Compound  Symmetry  Case  Functional  Remark  Energy of formation [eV]
TiSi2C3  Cm  neutral point defect V(C) (site 4 of 6), 48-atom simulation cell, with respect to the elemental phases  DFT (LDA)  doubtful: it includes the strain energy of another functional's geometry  2.77
Na5GaGe2  P21/m  neutral point defect V(Ge) (7-fold site), 32-atom simulation cell, with respect to the elemental phases  r2SCAN+D3(BJ)-ATM  doubtful: it includes the strain energy of another functional's geometry  1.76
Pd6InSb  P-6m2  neutral point defect N(i), 24-atom simulation cell, with respect to the elemental phases  hybrid DFT (HSE06)  doubtful: it includes the strain energy of another functional's geometry  3.11
TiMoSi  Pnma  neutral point defect Mo(Si), 24-atom simulation cell, with respect to the elemental phases  DFT-PBEsol  -  3.98
Zn7S6Se  R3m  neutral point defect V(S) (site 6 of 6), 42-atom simulation cell, with respect to the elemental phases  PET-OMat-S (machine-learned potential)  -  3.59
Ba2Zn3Ga4Sn  P-4m2  neutral point defect V(Ga) (site 1 of 3), 30-atom simulation cell, with respect to the elemental phases  optB88-vdW  doubtful: it includes the strain energy of another functional's geometry  1.09
Pt3Pd13  Amm2  neutral point defect V(Pd) (site 4 of 7), 32-atom cell, Pd-rich growth conditions  hybrid DFT (HSE06)  doubtful: it includes the strain energy of another functional's geometry  1.39
EuBi2O4Br  P4/mmm  neutral point defect Eu(Bi), 32-atom simulation cell, with respect to the elemental phases  DFT (r2SCAN)  doubtful: it includes the strain energy of another functional's geometry  -4.18
LiGaO2  I-42d  neutral Li vacancy, 32-atom cell, from the pure elements  DFT (r2SCAN)  -  5.60
Sn3Pt2S10  P-3m1  neutral Sn-on-Pt antisite, 45-atom cell, from the pure elements  r2SCAN+D3(BJ)  -  -0.43
Pd2Au8Al  P-1  neutral point defect V(Pd), 33-atom simulation cell, with respect to the elemental phases  DFT (r2SCAN)  -  0.86
Ga5Al2As4Sb3  P1  neutral point defect Sb(Ga) (site 5 of 5), 42-atom simulation cell, with respect to the elemental phases  MACE-MPA-0 (machine-learned potential)  -  1.39
Sr3MoO6  R-3  neutral point defect V(O) (site 1 of 2), 40-atom simulation cell, with respect to the elemental phases  AM05  doubtful: it includes the strain energy of another functional's geometry  5.54
In2Al5P4Sb3  Cm  neutral P-on-Sb antisite (next to 3 Al and 1 In), 70-atom cell, from the pure elements  r2SCAN+rVV10  -  -0.82
La6RhP2S3  C2/m  neutral point defect V(La) (next to 2 P, 1 Rh and 3 S), 36-atom simulation cell, with respect to the elemental phases  hybrid DFT (HSE06)  doubtful: it includes the strain energy of another functional's geometry  3.77
Au12Ag3Cu  P4/mmm  neutral point defect Cu(Ag) (site 2 of 2), 32-atom simulation cell, with respect to the elemental phases  BEEF-vdW  doubtful: it includes the strain energy of another functional's geometry  -0.07
ordered Sn0.125Ge0.875Se0.875Te0.125  Pmm2  neutral point defect Sn(Ge) (site 4 of 5), 32-atom simulation cell, with respect to the elemental phases  SOGGA  doubtful: it includes the strain energy of another functional's geometry  -0.31
MgZn6O7  Cm  neutral point defect H(i), 28-atom simulation cell, with respect to the elemental phases  DFT (LDA)  doubtful: it includes the strain energy of another functional's geometry  0.93
Cd4Hg3SeTe6  P1  neutral point defect V(Te) (site 3 of 6), 28-atom simulation cell, with respect to the elemental phases  DFT (LDA)  doubtful: it includes the strain energy of another functional's geometry  3.08
ordered SrCu2Sn0.5Ge1.5  P-4m2  neutral point defect V(Sn), 40-atom simulation cell, with respect to the elemental phases  hybrid DFT (HSE06)  doubtful: it includes the strain energy of another functional's geometry  1.11
Zr5Pb3Te  P63/mcm  neutral Zr vacancy (8-fold site), 36-atom cell, from the pure elements  hybrid DFT (HSE06)  doubtful: it includes the strain energy of another functional's geometry  2.70
MgCuP  F-43m  neutral point defect V(P), 24-atom simulation cell, with respect to the elemental phases  SCAN+rVV10  doubtful  1.85
Y6Ga2Al  P-62m  neutral point defect V(Y) (11-fold site), 27-atom simulation cell, with respect to the elemental phases  DFT-PBEsol  -  2.04
ZnVAlO4  Imma  neutral antisite vanadium on the aluminum sublattice, 28-atom simulation cell, with respect to the elemental phases  DFT-PBEsol  -  1.85